Calculated properties

## Sb4Se3Te3, sheet, +4.5% biaxial strain in its plane
LAK results
remark: doubtful
electron affinity (EA): 4.51 eV

## Ni4CuSn5 (P4/m)
LDA results
volume: 15.7 Å³/atom